crystal	case	functional	remark	result
a-InGaZnO (In:Ga:Zn = 1:3:6)	Zn atom (bonded to 4 O; 4.00 Å from the defect) at interstitial H (charge +1; as a hydroxyl; nearest metals Zn at 2.5 Å, Zn at 2.5 Å, Zn at 2.6 Å, Ga at 3.1 Å and In at 3.6 Å)	LAK on r2SCAN geometries	such values missed their lab check; a learned potential made the glass; includes a lasting rearrangement of the glass; the sign means little, as η is near 1	nuclear quadrupole coupling constant C_Q of ⁶⁷Zn 8.3 MHz
amorphous Ga-Zn-O with Ga:Zn = 1:5	Zn atom (bonded to 3 O; to 4 O without the defect; 1.80 Å from the defect) at an O vacancy (charge +2; the missing O was bonded to 1 Ga and 2 Zn; nearest metals Zn at 1.8 Å, Zn at 1.8 Å, Ga at 2.9 Å, Zn at 3.1 Å and Zn at 3.5 Å)	HSE06 on r2SCAN geometries	such values missed their lab check; a learned potential made the glass	nuclear quadrupole coupling constant C_Q of ⁶⁷Zn 49.8 MHz
amorphous In-Ga-Zn oxide (In:Ga:Zn = 2:1:3)	Zn atom (bonded to 4 O at 1.88 to 2.14 Å), defect-free, quenched sample 3	r2SCAN	such values missed their lab check; a learned potential made the glass	nuclear quadrupole coupling constant C_Q of ⁶⁷Zn -29.0 MHz; η (EFG) 0.52
a-InGaZnO (In:Ga:Zn = 3:1:1)	Zn atom (bonded to 6 O at 2.00 to 2.39 Å), undefected host, quenched structure no. 8	r2SCAN	such values missed their lab check; a learned potential made the glass	nuclear quadrupole coupling constant C_Q of ⁶⁷Zn -17.2 MHz; η (EFG) 0.57
amorphous In-Zn oxide (In:Zn = 1:2)	Zn atom (neighbours O at 1.99, 2.08, 2.11 and 2.20 Å; H at 1.62 Å; nearest metal Zn at 3.05 Å; 1.62 Å from the defect) at an O vacancy holding two H (charge 0; as two H on metals; the missing O was bonded to 1 In and 3 Zn; nearest metals Zn at 1.8 Å, In at 1.8 Å, Zn at 2.2 Å, Zn at 2.7 Å and In at 3.2 Å)	HSE06 on r2SCAN geometries	such values missed their lab check; a learned potential made the glass	nuclear quadrupole coupling constant C_Q of ⁶⁷Zn -22.8 MHz; η (EFG) 0.74
amorphous In-Zn-O with In:Zn = 1:3	Zn atom (bonded to 3 O; 3.98 Å from the defect) at interstitial H (charge -1; as a hydroxyl; nearest metals Zn at 2.3 Å, Zn at 2.5 Å, Zn at 2.7 Å, In at 2.7 Å and In at 2.7 Å)	LAK on r2SCAN geometries	such values missed their lab check; a learned potential made the glass; it may ionize in a larger cell; metals trap two of the electrons, and in HSE06 such forms are almost never as stable as charge +1	nuclear quadrupole coupling constant C_Q of ⁶⁷Zn 55.8 MHz
amorphous Ga-Zn oxide (Ga:Zn = 1:2)	Zn atom (bonded to 5 O at 2.00 to 2.10 Å), defect-free, quenched sample 3	HSE06 on r2SCAN geometries	such values missed their lab check; a learned potential made the glass	nuclear quadrupole coupling constant C_Q of ⁶⁷Zn 19.8 MHz
amorphous In-Zn-O with In:Zn = 2:1	Zn atom (bonded to 4 O; 3.32 Å from the defect) at an O vacancy holding one H (charge -1; as H on metal; the missing O was bonded to 3 In; nearest metals In at 1.7 Å, In at 1.9 Å, In at 2.2 Å, In at 3.3 Å and In at 3.7 Å)	LAK on r2SCAN geometries	such values missed their lab check; a learned potential made the glass; it may ionize in a larger cell; metals trap two of the electrons, and in HSE06 such forms are almost never as stable as charge +1	nuclear quadrupole coupling constant C_Q of ⁶⁷Zn 20.5 MHz
a-InGaZnO (In:Ga:Zn = 5:1:6)	Zn atom (bonded to 4 O; 2.00 Å from the defect) at an O vacancy (charge +2; the missing O was bonded to 4 Zn; nearest metals Zn at 2.0 Å, Zn at 2.1 Å, Zn at 2.1 Å, Zn at 2.3 Å and Ga at 3.3 Å)	LAK on r2SCAN geometries	such values missed their lab check; a learned potential made the glass	nuclear quadrupole coupling constant C_Q of ⁶⁷Zn 35.2 MHz
a-InGaZnO (In:Ga:Zn = 4:2:3)	Zn atom (with a share of the trapped electrons; neighbours O at 1.93, 2.00 and 2.08 Å; nearest metal In at 2.52 Å; 1.8 Å from the defect) at an O vacancy with one H 2.7 Å away (charge -1; as H on metal; the missing O was bonded to 1 In, 1 Ga and 1 Zn; the metals nearest to the vacant site are Zn at 1.8 Å, In at 1.8 Å, In at 2.8 Å, In at 2.9 Å and Ga at 3.1 Å)	LAK on r2SCAN geometries	such values missed their lab check; a learned potential made the glass; metals trap two of the electrons, and in HSE06 such forms are almost never as stable as charge +1	nuclear quadrupole coupling constant C_Q of ⁶⁷Zn 16.5 MHz; η (EFG) 0.51
a-InGaZnO (In:Ga:Zn = 1:4:1)	Zn atom (bonded to 4 O; 3.08 Å from the defect) at interstitial H (charge +1; as a hydroxyl; nearest metals Ga at 2.3 Å, In at 2.5 Å, In at 2.5 Å, Ga at 2.6 Å and Ga at 2.8 Å)	LAK on r2SCAN geometries	such values missed their lab check; a learned potential made the glass	nuclear quadrupole coupling constant C_Q of ⁶⁷Zn 17.8 MHz
amorphous Ga-Zn-O with Ga:Zn = 5:1	Zn atom (bonded to 4 O; 3.41 Å from the defect) at an O vacancy (charge 0; the missing O was bonded to 2 Ga and 1 Zn; nearest metals Ga at 1.4 Å, Ga at 1.6 Å, Zn at 2.3 Å, Ga at 2.8 Å and Ga at 3.2 Å)	HSE06 on r2SCAN geometries	such values missed their lab check; a learned potential made the glass	nuclear quadrupole coupling constant C_Q of ⁶⁷Zn 45.8 MHz
amorphous In-Zn oxide (In:Zn = 1:5)	Zn atom (bonded to 4 O; 3.82 Å from the defect) at an O vacancy (charge 0; the missing O was bonded to 4 Zn; nearest metals Zn at 1.6 Å, Zn at 1.8 Å, Zn at 1.8 Å, Zn at 2.2 Å and Zn at 2.7 Å)	r2SCAN	such values missed their lab check; a learned potential made the glass; it may ionize in a larger cell; the sign means little, as η is near 1	nuclear quadrupole coupling constant C_Q of ⁶⁷Zn -22.8 MHz; η (EFG) 0.91
amorphous InGaZnO₄ generated with a cooling rate of 3 K/ps	Zn atom (bonded to 5 O; to 4 O without the defect; 3.72 Å from the defect) at an O vacancy (charge +2; the missing O was bonded to 2 In and 1 Ga; nearest metals In at 2.0 Å, Ga at 2.1 Å, Ga at 2.5 Å, In at 2.7 Å and Ga at 3.3 Å)	r2SCAN	such values missed their lab check; a learned potential made the glass	nuclear quadrupole coupling constant C_Q of ⁶⁷Zn 15.0 MHz; η (EFG) 0.81
amorphous In-Ga-Zn oxide (In:Ga:Zn = 2:1:2)	Zn atom (bonded to 3 O; to 4 O without the defect; 2.31 Å from the defect) at an O vacancy (charge 0; the missing O was bonded to 2 In and 1 Zn; nearest metals In at 1.9 Å, Zn at 2.3 Å, Zn at 2.6 Å, In at 2.7 Å and Zn at 3.2 Å)	HSE06 on r2SCAN geometries	such values missed their lab check; a learned potential made the glass; it may ionize in a larger cell	nuclear quadrupole coupling constant C_Q of ⁶⁷Zn 49.2 MHz
amorphous In-Zn oxide (In:Zn = 1:1)	Zn atom (bonded to 4 O; 3.75 Å from the defect) at interstitial H (charge -1; as H on metal; nearest metals In at 1.8 Å, In at 2.7 Å, Zn at 2.9 Å, In at 2.9 Å and Zn at 3.5 Å)	HSE06 on r2SCAN geometries	such values missed their lab check; a learned potential made the glass; the structure isn't a minimum in HSE06; usually not the lowest form at this charge	nuclear quadrupole coupling constant C_Q of ⁶⁷Zn 24.3 MHz